Compound & Space group & Case & Functional & Remark & Result \\
\hline
reactant complex of the gas-phase abstraction Ir(EtCp)(CO)2 + NH2 → Ir(cyclo[C(CHCH3)CHCHCHCH])(CO)2 + NH3 & - & spin multiplicity 2 & r2SCAN-D4//ωB97X-D3(BJ) & not checked against measurements & ΔH_298 with respect to the isolated reactants -21.4 kJ/mol \\
Li substituted at the Cu position in non-crystalline Cu₅₀Ta₅₀ & - & mean of the per-site values & r²SCAN & not checked against measurements; a learned potential made the glass; only 2 sites gave a value & formation energy of the substitutional atom, bulk Li and Cu references 0.67 eV \\
surface step Al(CH₃)₃* + ZrBr₄* → Al(CH₃)₃Br* + ZrBr₃* at the Al-terminated (110) facet of D0_23-type ZrAl₃ & - & - & RPBE//rev-vdW-DF2 & close to its periodic image, so may depend on the cell's size & activation energy relative to the separately adsorbed reactants 1.63 eV \\
metal-ferroelectric-metal stack of (111)-oriented Pca2_1 Hf₀.₅Zr₀.₅O₂ and Rh(111) electrodes at zero bias & - & 6 cation planes thick, ordered alloy, fcc Rh strained to fit the film, abrupt single-domain model, polarization counted from cubic fluorite, with 1/2 O removed and 1/2 N added for each outermost cation at its top interface, polarized away from the top interface & RPBE on r2SCAN+rVV10 geometries & the same calculation in HSE06 missed its lab check & Schottky barrier for electrons ΦBn (P away from the contact) 1.66 eV; electron barrier Φe at the interface with positive bound polarization charge 1.96 eV; Schottky barrier for holes ΦBp (P away from the contact) 2.47 eV; hole barrier height for polarization directed toward the interface 2.18 eV \\
3-atom Fe cluster on a free-standing MoS₂ monolayer with 1/16 of the top-layer S atoms removed & - & not reacted with the substrate & r2SCAN+rVV10 & this method missed its lab check; rests on an intact structure that is metastable against reacting with the surface & ΔE(upright or heaped − flat-lying) 0.67 eV \\
SiH₂CH₃ on the Si-terminated IrSi(011) surface (axes b < a < c) with a precoverage of 19.1 Ir per nm² & - & 1.57 nm² surface supercell & RPBE//rev-vdW-DF2 & the same calculation in rev-vdW-DF2 missed its lab check on clean surfaces; an adsorbed state may be short-lived & formation energy relative to CH₄(g), SiH₄(g) and H₂(g) -0.52 eV; ΔE_ads relative to the clean surface (positive = weaker adsorption) 0.06 eV \\
InGaZnO₄ & P2/m & defect pair of W substituting for In and a vacancy on the Ga sublattice, row-type Ga/Zn arrangement, defect charge -1, spin state 1/2, In position with CN = 6 (O ligands, mean distance 2.19 Å), roughly C1-symmetric & DD-PBE0 on HSE06 geometries & sensitive to the k-mesh & summed spin population Σρ(Ga) 0.01 electrons; summed spin population Σρ(In) 0.03 electrons; summed spin population Σρ(O) 0.19 electrons; summed spin population Σρ(W) 0.77 electrons; summed spin population Σρ(Zn) 0.01 electrons \\
rutile GeO₂ & P4₂/mnm & N substituting for O, total magnetic moment 1 μB for q = +2 and 0 μB for q = +1, metastable configuration at q = +2 & r²SCAN & one charge is never the lowest (negative U); one charge would lose its carrier to a band & mass-weighted atomic displacement between the relaxed +2 and +1 charge states 2.84 amu^½ Å; maximum ionic displacement between the +2 and +1 charge states 0.36 Å \\
amorphous mixed oxide of indium, gallium and zinc in the atomic proportions 4:1:1 & - & O atom (bonded to 4 In; to 3 In without the defect; 3.37 Å from the defect) at interstitial H (charge -1; as a hydroxyl; nearest metals In at 2.5 Å, In at 2.7 Å, In at 2.8 Å, In at 3.2 Å and In at 3.3 Å) & HSE06 on r2SCAN geometries & such values missed their lab check; a learned potential made the glass; metals trap two of the electrons, and in HSE06 such forms are almost never as stable as charge +1; includes a lasting rearrangement of the glass; the sign means little, as η is near 1 & ¹⁷O NMR quadrupolar coupling parameter C_Q -2.31 MHz \\
silicon (001) (clean, 2x1 reconstruction) & - & band of the symmetric Ge-H stretch of GeH3 bonded to Ge (one mode per cell) at the reacting site after the step GeH4(g) → GeH3* + H* (at neighbouring atoms of two dimers in one row (bare Ge and bare Ge)), 2.4 nm² supercell & r2SCAN+rVV10 & not checked against measurements; the product may have lower forms & IIR per cell (E ⊥ surface) 24 km/mol \\
gas-phase dissociation AsCl2(OtBu) → AsCl2 + OtBu & - & - & CCSD(T)//ωB97X-D3(BJ) & not checked against measurements & bond dissociation energy at 0 K 3.25 eV \\
gaseous LaCl2(OSiMe3)⁺ & - & doublet, cation of: dichloro(trimethylsiloxo)lanthanum & ωB97X-D3(BJ) & - & trimethylsiloxo-ligand Hirshfeld spin population 0.99 \\